Simulation summary

[r2SCAN meta-GGA] a-InGaZnO4 obtained at a quenching rate of 270 K ps⁻¹, O atom (bonded to 1 In, 1 Ga and 1 Zn; 3.59 Å from the defect) at interstitial H (charge +1; as a hydroxyl; nearest metals Ga at 2.3 Å, Zn at 2.5 Å, Zn at 2.7 Å, In at 2.8 Å and In at 3.5 Å) (remark: not checked against measurements; a learned potential made the glass; includes a lasting rearrangement of the glass; without the cell's charged background, about 0.2 eV higher per unit of positive charge; with the core hole its sign may differ): initial-state O 1s binding-energy shift (relative to its element's mean in the defect-free film) = -0.36 eV, initial-state O 1s binding-energy shift (relative to the same atom without the defect) = 0.01 eV